Within PW91, bcc nickel is found to have a net spin moment of 0.51 Bohr magnetons per atom. Measurements on Ni (bcc, Im-3m) find a saturation moment per atom of 0.52 μB (film under 3.5 nm thick on GaAs(001)).

FeCoPd2 in Fm-3m was studied in DFT-PBEsol, where its net spin moment equals 1.39 Bohr magnetons per atom.

Within DFT (r2SCAN), Co4InTl in P-6m2 (at 2 GPa) is found to have a net spin moment of 1.03 Bohr magnetons per atom.

inverse Heusler Mn2CoAl in F-43m was studied in DFT-PBE (remark: doubtful), where its net spin moment equals 0.50 Bohr magnetons per atom. In the lab, it shows a saturation moment per atom of 0.487 μB (inverse Heusler, arc-melted).

Within DFT-PBEsol, CsCl-type cobalt monosilicide (at 1.5 GPa) is found to have a net spin moment of 0.21 Bohr magnetons per atom.

Within DFT (r2SCAN), K2ZnCrF7 in Imma is found to have a net spin moment of 0.27 Bohr magnetons per atom.

Within DFT-PBEsol, CoPd2Ni3 in C2 (ε_[001] = -3%, uniaxial) is found to have a net spin moment of 0.74 Bohr magnetons per atom.

MnCoS2 in R-3m was studied in TPSS, where its net spin moment equals 1.40 Bohr magnetons per atom.